Simulation summary

With r²SCAN+rVV10, we obtain for ClRhS (P21/m) a volume of 19.3 Å³ per atom.
With r²SCAN+rVV10, we obtain for HgKScTe3 (R3m) a density of 5.59 g/cm³, an energy above competing phases of 36 meV/atom and a cohesive energy of 3.24 eV/atom.
With r²SCAN, we obtain for Mn6FeGaN2 (Fm-3m) a formation energy of -0.32 eV per atom.
Calculations on P2Re2Sr (I4/mmm) (spin-unpolarized) with r²SCAN yield a density of 9.08 g/cm³, a cohesive energy of 5.30 eV/atom and a states at Fermi level of 0.67 per eV per atom.